Computed values

TASK run on triclinic ordered Na0.5Li0.5AsS2 (P1, triclinic) finished: excess of the minimum direct energy gap over E_g (DFT, TASK functional) = 0.04 eV
TASK run on wurtzite-stannite CdCu2S4Si finished: excess of the minimum direct energy gap over E_g (DFT, TASK functional) = 0.00 eV
TASK run on AgCdGaTe3 (Cm) finished: excess of the minimum direct energy gap over E_g (DFT, TASK functional) = 0.00 eV
TASK run on tetragonal AgCdCuSiTe4 (I-4, tetragonal) finished: excess of the minimum direct energy gap over E_g (DFT, TASK functional) = 0.00 eV
TASK run on monoclinic cadmium zinc telluride (Cd2ZnTe3) (Cc, monoclinic) finished: excess of the minimum direct energy gap over E_g (DFT, TASK functional) = 0.00 eV
TASK run on Cd2Ge2AsP3 (C2) finished: excess of the minimum direct energy gap over E_g (DFT, TASK functional) = 0.00 eV
TASK run on rhombohedral tristrontium diarsenate (R-3m, rhombohedral) finished: excess of the minimum direct energy gap over E_g (DFT, TASK functional) = 0.07 eV
TASK run on tetragonal AgAsGa2Se2 (I-4m2, tetragonal) finished: excess of the minimum direct energy gap over E_g (DFT, TASK functional) = 0.00 eV
TASK run on orthorhombic lutetium uranium oxide (Lu2UO6) (Immm, orthorhombic) finished: excess of the minimum direct energy gap over E_g (DFT, TASK functional) = 0.09 eV
TASK run on monoclinic mercury cadmium sulfide (HgCd2S3) (Cc, monoclinic) finished: excess of the minimum direct energy gap over E_g (DFT, TASK functional) = 0.00 eV
TASK run on orthorhombic AsMgPSi (I212121, orthorhombic) finished: excess of the minimum direct energy gap over E_g (DFT, TASK functional) = 0.00 eV
TASK run on tetragonal AgAsIn2Se2 (I-4m2, tetragonal) finished: excess of the minimum direct energy gap over E_g (DFT, TASK functional) = 0.00 eV